coesite (O2Si) by r2SCAN meta-GGA => static permittivity 5.1 [experiment: O2Si (amorphous, fused quartz): static permittivity 3.78 (at 1 kHz)]